DFT results

When Tl2SiCl6 (P63mc) is calculated with DD-RSH-CAM with spin-orbit coupling, the theoretical DD-RSH-CAM minimum direct gap minus fundamental gap is 0.57 eV. We ran G0W0 with the Bethe-Salpeter equation (from r2SCAN) on AlGe2O5(OH) (Pnma) and found that its theoretical Eg^opt (G0W0+BSE) is 5.02 eV, its lowest direct excitonic transition energy from G₀W₀ and the Bethe–Salpeter equation is 5.02 eV and its theoretical exciton binding energy included in the optical gap is 0.40 eV. We ran r²SCAN on Li2BaOs2O7 (I4/mmm) and found that its V/N is 11.3 A^3/atom. When Si4BiAs5 (P-3m1) is calculated with HSE, the theoretical band gap Eg is 0.29 eV. When La2AlCrO6 (R-3) is calculated with r2SCAN+U, the largest atomic magnetic moment is 2.38 Bohr magnetons, the saturation magnetization is 0.00 T and the min(E_non-FM) − EFM is -5 meV per magnetic atom. When Ba3MnO4 (Fm-3m) is calculated with r²SCAN, the crystal density is 5.79 g/cm^3, the formation energy with respect to competing phases is 367 meV per atom and the cohesive energy per atom is 4.81 eV per atom. We ran r²SCAN on MgNi3N (Pm-3m) and found that its V/N is 10.8 A^3/atom. We ran r²SCAN on NpTc2 (I41/amd) (remark: the magnetic order is undecided) and found that its largest atomic magnetic moment is 3.16 Bohr magnetons, its saturation magnetization is 0.63 T, its absolute value of the spin polarization at EF is 51 % and its min(E_non-FM) − EFM is 4 meV per magnetic atom.